We ran r²SCAN on the N-N pair (N$_{C}$–N$_{i}$) in 4H-silicon carbide (4H polytype, charge +1, Cs symmetry, local vibrational mode: the 3rd highest of 5, mostly of atoms other than the defect's N and N) and found that its squared amplitude of the normalized mass-weighted eigenvector on a C atom 1.39 Å from the defect N is 0.77, its fraction of the mode's kinetic energy on a nearby Si atom (larger contribution of 2 such atoms) is 0.10 and its fractional contribution of a nearby silicon atom to the kinetic energy of the mode (lesser of 2 such contributions) is 0.10. We ran PBEsol ΔSCF on HSE06 geometries on a Si atom (bonded to 4 O at 1.53 to 1.68 Å; 1.5 Å from the defect's centre; 4.0 Å into the amorphous SiO2 from the interface) at an O dangling bond (backed by one Si) (charge -1; 5.4 Å into the amorphous SiO2 from the interface) in a stack of SiO2 on Si(001) under 1.5% biaxial compression (remark: atoms' shifts narrowly missed their lab check; one small model of the interface; the frozen core made Si's shifts 12% too large in test molecules; includes this model's interface dipole) and found that its BE(Si 2p) − mean BE(Si 2p inside defect-free Si) is 0.89 eV, its ΔE$_{init}$(Si 2p) relative to the mean binding energy inside the defect-free Si is -1.43 eV and its ΔBE(Si 2p), final-state term, w.r.t. mean line inside defect-free Si is 2.32 eV. We ran HSE on Ga-site Au (Au$_{Ga}$) in β-gallium(III) oxide (charge +1, spin 1/2, on the Ga site with 6 O at a mean 2.00 Å, about C1 symmetry, nucleus: Ga with 6 O at 1.91 to 2.15 Å, 3.13 Å from the atom with the most spin) (remark: the isotropic part lacks core polarization) and found that its smallest-magnitude principal value of the ⁶⁹Ga hyperfine tensor is -35.5 MHz, its middle principal value of A(⁶⁹Ga) by magnitude is -37.6 MHz and its largest-magnitude principal value of the ⁶⁹Ga hyperfine tensor is -38.2 MHz. When the reaction Al(N(CH3)3)* → Al* + N(CH3)3* on Al/Cu-terminated η2-CuAl(001) (axes b < c < a) is calculated with harmonic transition-state theory on r²SCAN+rVV10//rev-vdW-DF2 (remark: the same calculation in rev-vdW-DF2 missed its lab check on barriers), the log10 of the forward rate coefficient in s⁻¹ at 200 °C is 4.4, the log10 of the forward rate coefficient in s⁻¹ at 300 °C is 6.0, the log10 of the forward rate coefficient in s⁻¹ at 400 °C is 7.1 and the common logarithm of the rate constant of the back reaction in s⁻¹ per site, at 300 °C and unit coverages is 5.5.